Si, Se_Si–V_Si center, charge -1, spin 1/2, about Cs symmetry, nucleus: Si with 4 Si at 2.36 Å, 4.05 Å from the atom with the most spin, mean of 2 alike / PBEsol on HSE06 geometries (remark: not a gapped ground state in this method; sensitive to the k-mesh) / net spin on the atom (in its Voronoi cell): 0.012 electrons